First-principles data

compound  symmetry  case  functional  result
InSe2  C2/m, monoclinic  -  r²SCAN+rVV10  exfoliation energy 17.8 meV/Å^2; ionisation energy of a free-standing layer 5.90 eV; net magnetic moment per unit area of a freestanding monolayer 0 μB per nm²; computed ΔE (lowest direct gap − fundamental gap, free-standing 1L) 0.25 eV; computed band gap increase from bulk to freestanding monolayer 0.39 eV
TcBa2O5  Pnma, orthorhombic  ion: O, by: vacancy, directions: 1  r²SCAN (on a learned potential's structures, which DFT didn't relax again where its forces were small, with any size correction from that potential's own relaxations)  activation energy for oxygen migration by the vacancy mechanism along the most favourable path 0.33 eV
CoNi2Si6  P-3m1  -  DFT-r2SCAN  mean atomic volume 12.7 Å^3/atom
NiHf(BO3)2  R-3  -  r²SCAN+U  magnetic moment 0.00 μB per atom
V5Si14  C2, monoclinic  -  DFT-r2SCAN  calculated density 4.08 g/cm^3; cohesive energy 4.86 eV/atom; N(EF) 0.406 per eV per atom
Pt2NiSc3(11-20) surface  P-3m1, trigonal  nonmagnetic calculation  DFT-r2SCAN  WF 3.63 eV
Ti10C9Bi  P3m1, trigonal  -  DFT-r2SCAN  calculated density 5.90 g/cm^3; formation energy ΔEcp relative to the most competing phases 46 meV/atom; cohesive energy 6.77 eV/atom; N(EF) 0.20 per eV per atom
RhNiTa6(211) surface  Pm-3, cubic  nonmagnetic calculation  DFT-r2SCAN  WF 4.04 eV
CaLaN3  Cmcm  -  DFT-r2SCAN  elastic shear modulus 54 GPa; E 135 GPa
In11GdGe6Te35Se  P1, triclinic  -  DFT-HSE06  computed direct band gap 1.07 eV
AlGaIn2N4  R3m, rhombohedral  -  r²SCAN+rVV10  mean atomic volume 13.1 Å^3/atom
HfRhAl6Ag8F32  P-1, triclinic  -  DFT-HSE06  computed Eg 2.89 eV
OsRe3ZrY  P63mc, hexagonal  -  DFT-r2SCAN  formation energy ΔEcp relative to the most competing phases 12 meV/atom
WNiB2  Cmcm  interstitial H  DFT-r2SCAN  binding energy for single-H insertion -1.37 eV; relaxation volume Ω_rel of an interstitial hydrogen atom 2.8 Å3; net cell magnetic moment change ΔM for one added H atom 0.50 μB
ScMgCuS3  R3m, rhombohedral  -  DFT-HSE06  computed Eg 1.43 eV
BiKRb2O3(110) surface  P213, cubic  -  DFT-r2SCAN  surface formation energy 0.29 J/m²